Computed values

HgI2(001) [P42/nmc]/Ca2V2O7(101) [P-1] interface, coincidence cell 3 | r²SCAN+rVV10 with HSE06 band edges | ΔEv (HgI2 relative to Ca2V2O7) 1.03 eV | ΔEc (HgI2 relative to Ca2V2O7) -1.71 eV
Al2 Co11 La1 [I-42m] | r²SCAN | largest atom-resolved magnetic moment 2.01 μB | magnetisation μ0M 1.09 T | absolute spin polarisation at the Fermi level 59 % | magnetic energy difference ΔE = E_other − EFM (lowest-energy other order) 64 meV per magnetic atom
1L GaTe/NbS2 interface | r²SCAN+rVV10 | Wad (unrelaxed) 0.292 J m⁻² | height of the monolayer above the substrate surface 3.39 Å | contact work function 6.29 eV | change in E_vac after adding the 2D layer -1.07 eV
YOF(0001) [R-3m]/La3TaO7(110) [Cmcm] interface | r²SCAN+rVV10 with HSE06 band edges | ΔEv (YOF relative to La3TaO7) -1.23 eV | ΔEc (YOF relative to La3TaO7) 0.501 eV
P4/mmm Sr2Nb5O9(001) on I-4 Ni3P(110) | r²SCAN+rVV10 | work of interfacial separation 1.56 J m⁻² | minimum atom–atom distance between film and substrate 2.03 Å | contact potential difference -1.69 eV
ZrB12(100) [Fm-3m] grown on SrO(100) [Fm-3m] | r²SCAN+rVV10 | minimum atom–atom distance between film and substrate 1.51 Å | dipole-induced potential shift at the interface 3.92 eV
KNbO3/CaSnO3 on SrTiO3(001) | a dielectric-dependent hybrid with spin–orbit coupling (remark: this method failed a lab check: barrier for electrons) | ΔEc (CaSnO3 relative to KNbO3) 1.52 eV
Ar(110) [Fm-3m]/Na3AgO2(001) [Ibam] interface | r²SCAN+rVV10 with HSE06 band edges | ΔEv (Ar relative to Na3AgO2) -8.37 eV | ΔEc (Ar relative to Na3AgO2) -0.256 eV